Computed values

V6MoRu (P4/mmm) by r2SCAN => density of states within about 0.2 eV of the Fermi level 0.972 states/eV per atom
HfCoNiSi3 (R3m), ε_biax = +1.5% in the (0001) plane, all other strains zero by r2SCAN => density of states within about 0.2 eV of the Fermi level 0.323 states/eV per atom, energy relative to the unstrained cell 7.426 meV/atom, mean in-plane stress, positive in tension 5.454 GPa
KMnF2Cl2 (P4/mmm) by vdW-DF-cx => density of states within about 0.2 eV of the Fermi level 0.138 states/eV per atom, spin polarisation near the Fermi level 100 %, largest spin moment on one atom 3.675 μB
Sc3VRu4 (R-3m) by LDA => density of states within about 0.2 eV of the Fermi level 0.591 states/eV per atom
Y2TiLi6 (P6/mmm) by HSE06 => density of states within about 0.2 eV of the Fermi level 0.581 states/eV per atom, spin polarisation near the Fermi level 9.41 %, largest spin moment on one atom 2.278 μB
FePd4Mn4 (C2/m) by HSE06 (remark: not the ground state) => density of states within about 0.2 eV of the Fermi level 0.326 states/eV per atom, spin polarisation near the Fermi level -27.24 %, largest spin moment on one atom 4.283 μB
CaFeNiSi2 (I-4m2), biaxial ε_∥ = -1%, (001) plane by PBEsol (remark: doubtful: the average over energy may be far from the value at the Fermi level itself, and can even change the other way) => density of states within about 0.2 eV of the Fermi level 0.458 states/eV per atom
MnFeCoNi (R3m), biaxial ε_∥ = +1.5%, (0001) plane by PBEsol => density of states within about 0.2 eV of the Fermi level 1.401 states/eV per atom, mean Fermi velocity 2.459 10⁵ m/s, spin polarisation near the Fermi level -9.06 %, largest spin moment on one atom 2.200 μB, energy relative to the unstrained cell 7.341 meV/atom, mean in-plane stress, positive in tension 7.154 GPa
MnScSb2 (P-3m1) by TASK => density of states within about 0.2 eV of the Fermi level 0.379 states/eV per atom, mean Fermi velocity 5.875 10⁵ m/s, spin polarisation near the Fermi level 79.89 %, largest spin moment on one atom 4.187 μB
PtPd2Cu (P4/mmm) by PBEsol => density of states within about 0.2 eV of the Fermi level 0.942 states/eV per atom, mean Fermi velocity 3.957 10⁵ m/s, shear modulus (Hill average) 66.10 GPa, Young's modulus (Hill average) 179.9 GPa, elastic constant C11 267.9 GPa, elastic constant C12 177.7 GPa
SrFe2Se6 (P-31m) by optB86b-vdW+SOC => density of states within about 0.2 eV of the Fermi level 0.787 states/eV per atom, largest spin moment on one atom 0.835 μB, largest orbital moment on one atom, in size 0.064 μB
Mg4As2N (I4/mmm) by TM => density of states within about 0.2 eV of the Fermi level 0.492 states/eV per atom
ZnNbF6 (Fm-3m), biaxial ε_∥ = -0.5%, (001) plane by vdW-DF-C09 (remark: doubtful: the average over energy may be far from the value at the Fermi level itself, and can even change the other way) => density of states within about 0.2 eV of the Fermi level 1.809 states/eV per atom
Ru4CuAl5 (P4/mmm), uniaxial strain ε = -1.5% along [100] by AM05 => density of states within about 0.2 eV of the Fermi level 0.606 states/eV per atom
TiSe (Pnma), -3.6% biaxial strain in the (001) plane by PBEsol => density of states within about 0.2 eV of the Fermi level 0.514 states/eV per atom, energy relative to the unstrained cell 25.95 meV/atom, mean in-plane stress, positive in tension -6.756 GPa
Lu3O (P6322) by optPBE-vdW => density of states within about 0.2 eV of the Fermi level 1.072 states/eV per atom
anti-CdI2-type Ti2O (P-3m1), +1% uniaxial strain along [0001] by HSE06 => density of states within about 0.2 eV of the Fermi level 0.230 states/eV per atom, mean Fermi velocity 5.997 10⁵ m/s
Pt2AuSn4 (R-3m), +2% biaxial strain in the (0001) plane by PBEsol => density of states within about 0.2 eV of the Fermi level 0.331 states/eV per atom, energy relative to the unstrained cell 9.413 meV/atom, mean in-plane stress, positive in tension 3.540 GPa
LiYbCd (P-6m2), uniaxial strain ε = -4.5% along [11-20] by PBEsol => density of states within about 0.2 eV of the Fermi level 0.704 states/eV per atom, uniaxial stress, positive in tension -1.506 GPa
FeSi-type chromium monosilicide, biaxial ε_∥ = +3%, (111) plane by BEEF-vdW (remark: doubtful: the average over energy may be far from the value at the Fermi level itself, and can even change the other way) => density of states within about 0.2 eV of the Fermi level 1.162 states/eV per atom
Heusler MnCo2Sn, ε = +3% along [110], all other strain components zero by PBEsol => density of states within about 0.2 eV of the Fermi level 0.351 states/eV per atom, mean Fermi velocity 5.130 10⁵ m/s, spin polarisation near the Fermi level 75.21 %, largest spin moment on one atom 3.170 μB, magnetocrystalline anisotropy (positive for an easy axis) 0.010 meV/atom, magnetocrystalline anisotropy per volume (positive for an easy axis) 0.117 MJ/m³ [measured: unstrained MnCo2Sn (L2_1, Fm-3m): ordered moment 3.6 μB (for Mn)]
TiNb3W3Al (R3), uniaxial strain ε = -0.75% along [11-20] by r2SCAN => density of states within about 0.2 eV of the Fermi level 0.555 states/eV per atom, energy relative to the unstrained cell 0.755 meV/atom, uniaxial stress, positive in tension -1.971 GPa
HfFe2In (P4/mmm), on the lattice of TiFe2In by PBEsol => density of states within about 0.2 eV of the Fermi level 0.993 states/eV per atom, mean Fermi velocity 1.823 10⁵ m/s, spin polarisation near the Fermi level -73.89 %, largest spin moment on one atom 0.560 μB, magnetocrystalline anisotropy (positive for an easy axis) 0.010 meV/atom, magnetocrystalline anisotropy per volume (positive for an easy axis) 0.118 MJ/m³
TaNbN (Cm) by r2SCAN => density of states within about 0.2 eV of the Fermi level 0.345 states/eV per atom